First-principles data

We ran DFT (r2SCAN) on CaSc2In4 intermetallic (I4/mmm, No. 139) and found that its crystallographic density D_x is 5.634 g/cm3, its average nearest-neighbor distance is 3.046 angstrom, its a is 7.440 angstrom, its c-axis lattice parameter is 6.275 angstrom and its average distance from the Sc site to its 10 nearest neighbors is 3.112 angstrom. When strontium cobalt zinc oxide (Sr3CoZnO6) (R-3c, No. 167) (ferromagnetic (0001) sheets with alternating magnetization) is calculated with DFT (r2SCAN), the crystallographic density D_x is 5.660 g/cm3 and the average nearest-neighbor distance is 2.096 angstrom.